DFT results

Rh₂MoO₆ [P4₂/mnm, tetragonal] by r2SCAN+SOC (remark: The undoped crystal's own electrons and holes change the coefficient by 10 μV/K or more up to 10²¹ per cm³ at 300 K, up to 10²¹ at 600 K and up to 10²¹ at 900 K, and the second set's often at heavier doping and lower temperature too. Those values, of which some even have their sign reversed, hang on the overlap, and on giving electrons and holes the same relaxation time. r2SCAN can close a real gap. HSE06 gives these bands a gap of 0.63 eV) => intrinsic Seebeck coefficient at room temperature with DOS scattering -63 uV/K, intrinsic Seebeck coefficient at 600 K with DOS scattering -58 uV/K, intrinsic Seebeck coefficient at 900 K with DOS scattering -77 uV/K
SrAgAs [P6₃/mmc, hexagonal] by HSE06+SOC => intrinsic Seebeck coefficient at room temperature with DOS scattering -491 uV/K, intrinsic Seebeck coefficient at 600 K with DOS scattering -285 uV/K, intrinsic Seebeck coefficient at 900 K with DOS scattering -202 uV/K
BaHgS₂ [Pmc2₁, orthorhombic] by r2SCAN+SOC => intrinsic Seebeck coefficient at 900 K with DOS scattering -807 uV/K
YScO₂Te [P2₁/m, monoclinic] by r2SCAN+SOC => intrinsic Seebeck coefficient at 900 K with DOS scattering 344 uV/K
AgScSe2 [P-3m1] by r2SCAN+SOC (remark: The undoped crystal's own electrons and holes change the coefficient by 10 μV/K or more up to 10¹⁸ per cm³ at 900 K, and the second set's often at heavier doping and lower temperature too. Those values hang on the gap, and on giving electrons and holes the same relaxation time. r2SCAN usually makes a gap too narrow. HSE06 gives these bands a gap of 1.38 eV) => intrinsic Seebeck coefficient at 600 K with DOS scattering 667 uV/K, intrinsic Seebeck coefficient at 900 K with DOS scattering 434 uV/K
ZnPt3O6 [Cmmm] by r2SCAN+SOC (remark: The undoped crystal's own electrons and holes change the coefficient by 10 μV/K or more up to 10¹⁹ per cm³ at 600 K and up to 10²⁰ at 900 K, and the second set's often at heavier doping and lower temperature too. Those values hang on the gap, and on giving electrons and holes the same relaxation time. r2SCAN usually makes a gap too narrow. HSE06 gives these bands a gap of 1.12 eV) => intrinsic Seebeck coefficient at room temperature with DOS scattering 171 uV/K, intrinsic Seebeck coefficient at 600 K with DOS scattering 444 uV/K, intrinsic Seebeck coefficient at 900 K with DOS scattering 367 uV/K
BaAg₂Hg₂O₄ [P4/nbm, tetragonal] by r2SCAN+SOC => intrinsic Seebeck coefficient at 900 K with DOS scattering -786 uV/K
Li₂MgSi [P4̄3m, cubic] by HSE06+SOC => intrinsic Seebeck coefficient at room temperature with DOS scattering -127 uV/K, intrinsic Seebeck coefficient at 600 K with DOS scattering -115 uV/K, intrinsic Seebeck coefficient at 900 K with DOS scattering -82 uV/K